Calculated properties

[PBEsol ΔSCF on r2SCAN+rVV10 geometries] clean Mo(110) surface, surface Mo atom (bonded to H and 10 Mo, and to Si of the adsorbate; level with the adsorbate-free surface's top heavy atom; one of 3 alike) beside the adsorbed product of the step SiH4 → SiH3* + H*, adsorbate coverage of 0.89 per nm² (remark: its lab check passed, but had no case like this; the product may have lower forms): Mo 3d5/2 core-level binding energy relative to EF (calibrated against one experimental peak) = 227.64 eV, molybdenum 3d5/2 core-electron binding energy shift (ΔCEBE) from the same level in the substrate = -0.26 eV